tetragonal yttrium oxychloride, neutral Li interstitial, 24-atom cell, chemical potentials of the pure elements / DFT-r2SCAN / formation enthalpy: 2.5 eV
tetragonal Zr2Pd2Ag2InAl (#115), neutral Al-on-Zr antisite defect (14-fold site), 32 atoms per supercell / DFT-r2SCAN / mean density of states in a window of roughly ±0.4 eV centred on E_F: 0.428 states/eV per atom
trigonal Bi2Se2ClI (#156) / DD-r²SCANH / computed widest DOS gap near the Fermi level E_F: 1.799 eV / computed energy separation between the highest filled and lowest empty states: 1.799 eV
monoclinic RuCo2Ni3Al6(100) surface (#10), d_slab = 12.1 Å / DFT-PBEsol / net spin moment: 0.0 μB per atom
monoclinic Rb2TeBr3ClI2 (#8) / DFT-r2SCAN / ΔE_f: -1.2 eV per atom
monoclinic CaNi4Al8 (#12), neutral H interstitial, 26-atom cell, chemical potentials of the pure elements / r²SCAN+rVV10 / formation enthalpy: 0.2 eV
Ti3MoAl2 (P-3m1) / DFT-r2SCAN / mean density of states in a window of roughly ±0.4 eV centred on E_F: 0.509 states/eV per atom
L12 TiPd3, Fe at the Ti position, 1-in-8 replacement / HSE12s (remark: doubtful) / mean density of states in a window of roughly ±0.4 eV centred on E_F: 0.194 states/eV per atom
Li2SrAsH (Cmcm), (100) surface, 6.3 Å film / SCAN / electron affinity (EA): 2.3 eV
Ga13Pb2Al10N25 (P1), middle pair / DFT-HSE06 / computed widest DOS gap near the Fermi level E_F: 2.168 eV / computed energy separation between the highest filled and lowest empty states: 0.957 eV / E(pair) − E(isolated defects): -0.177 eV
rhombohedral Hf2TiS3Se3 (#146) / r²SCAN+D3(BJ) / E_onset (α = 10 μm⁻¹): 1.306 eV / reflectance at 589 nm: 43.63 % / refractive index at a wavelength of 589 nm: 3.343 / extinction coefficient at 589 nm: 2.204 / refractive index at a wavelength of 193 nm: 2.032 / extinction coefficient at 193 nm: 1.439
monoclinic Ba6IrO2 (#12), Ca at the Ba position (next to 3 O), 1-in-18 replacement / DFT-PBEsol / substitution energy E_sub: -0.1 eV